Computed values

| Compound | Method | Remark | Result |
|---|---|---|---|
| titanium deposited on F-terminated diamond(110) | DFT-r2SCAN | - | areal energy density of the interface -3.74 J/m² |
| crystalline Zr3Nb on top of a-HfSiO4, with 7 interfacial O atoms per nm² | DFT-r2SCAN | a learned potential made the glass | vacuum WF of the gate electrode with the dielectric removed 3.586 eV; unrelaxed W_sep 1.716 J/m² |
| tantalum diboride (10-12) [P6/mmm]/Y3TaO7(110) [C222_1] interface | r2SCAN+rVV10 with HSE06 band edges | this method failed a lab check: a barrier's change between two metals on one substrate | n-SBH 1.42 eV; p-SBH 3.64 eV |
| Ti2AlN(0001) [P6_3/mmc] on top of indium phosphide (110) [F-43m] | r2SCAN+rVV10 | - | smallest cross-interface atomic separation 2.34 Å; interface dipole potential step ΔV 0.62 eV |
| Pd3Mo on top of a-HfO2 | r2SCAN with HSE06 band edges | a learned potential made the glass; doubtful | p-SBH 3.331 eV |
| Ti3Cu4 deposited on c-BN(001) | r2SCAN with HSE06 band edges | this method failed its lab check | n-SBH 3.18 eV; p-SBH 2.60 eV |
| tin triphosphide deposited on 4H-SiC(000-1) | DFT-r2SCAN | - | areal energy density of the interface 1.56 J/m² |
| lead selenide (111) [Fm-3m] on top of silicon nitride (10-10) [P31c] | r2SCAN+rVV10 | - | work of separation per unit area 1.60 J/m²; smallest cross-interface atomic separation 2.22 Å; interface dipole potential step ΔV -1.21 eV |
| bilayer CuInP2Se6 | r2SCAN+rVV10 | - | normal stiffness per unit area 54.2 GPa/nm; ks 16.1 GPa/nm; vertical separation Δz from the lower layer's top atom to the upper layer's bottom atom 3.248 Å |
| Pt2Si on CdZnTe2(110) | r2SCAN with HSE06 band edges | this method failed a lab check: a barrier's change between two contacts on one III–V crystal; this method failed a lab check: a barrier's change between two nitrides or other such compounds on Si or Ge | n-SBH 0.62 eV; p-SBH 0.86 eV |
| Mg2Au deposited on silicon(111) | r2SCAN with HSE06 band edges | this method failed its lab check | n-SBH 0.61 eV; p-SBH 0.51 eV |
| nickel monosilicide deposited on silicon(110), with interfacial Er | r2SCAN with HSE06 band edges | this method failed its lab check; 4f levels left out | n-SBH 0.35 eV; p-SBH 0.77 eV |
| a-Lu2Zn2O5/silicon | dielectric-dependent PBE0 | a learned potential made the glass; this method failed its lab check | theoretical band-gap energy of the gate insulator 4.400 eV |
| Rh2Sb deposited on AlGaN2(000-1) | r2SCAN with HSE06 band edges | this method failed its lab check | n-SBH 2.89 eV; p-SBH 1.29 eV |
| amorphous Si0.6Ho0.4O1.8 on 4H-SiC | DFT-r2SCAN | a learned potential made the glass | insulator density 4.749 g/cm3; high-frequency dielectric constant of the insulator 2.756 |
| Sr2ZnN2(001) [I4/mmm] on top of silicon(100) [Fd-3m] | r2SCAN+rVV10 | - | smallest cross-interface atomic separation 1.73 Å; interface dipole potential step ΔV -3.57 eV |